1. PtSSe, phosphorus at the sulfur position in a sheet, 1 out of 12: PW91 (remark: doubtful) vacuum work function 5.84 eV
2. Ag3Pd, slab model of the (100) surface, ca. 10 Å thick, outermost palladium exchanged for nickel: r²SCAN vacuum work function 4.37 eV
3. Co2C (dicobalt carbide) [Pnnm], (001) surface, film thickness 7.1 Å: LDA vacuum work function 5.51 eV
4. Ru2CoCuAl2 [Cmmm], (100) surface, 4.1 Å film: WC vacuum work function 4.47 eV
5. In4Au (110) [Ccce], film thickness 8.6 Å: GGA-PBEsol vacuum work function 3.83 eV
6. epsilon-FeSi [P213], (001) surface, 11.1 Å film: WC (remark: doubtful) vacuum work function 4.45 eV
7. CdFeBr4, sheet: LDA vacuum work function 5.50 eV
8. Al4Ag (100) [C2/m], film thickness 12.3 Å: GGA-PBEsol vacuum work function 4.38 eV
9. Zr2HfN3 (100) [C2/m], film thickness 13.7 Å: GGA-PBEsol vacuum work function 2.52 eV
10. AgAu (010) [Pmmn], film thickness 10.1 Å: revPBE vacuum work function 4.38 eV
11. Mn3Pt [P63/mmc], (10-10) surface, 8.9 Å film: r²SCAN (remark: doubtful) vacuum work function 4.95 eV
12. CoRe3, slab model of the (10-10) surface, ca. 9 Å thick, outermost rhenium exchanged for molybdenum: r²SCAN vacuum work function 4.16 eV